Simulation summary

HSE06 run on CdSe (P3121) (remark: doubtful) finished: calculated E_g (direct) = 1.214 eV [observed: CdSe (hexagonal, P63mc): band gap 1.7 eV]
r2SCAN run on SrPb2SnTe3S (Pm) finished: calculated E_g (direct) = 1.143 eV